Calculated properties

HSE06 predicts that the (112̄0) surface plane of InZr₆C (R3̄) (12.8 Å thick) has a density of states within about 0.2 eV of the Fermi level of 0.732 states/eV per atom.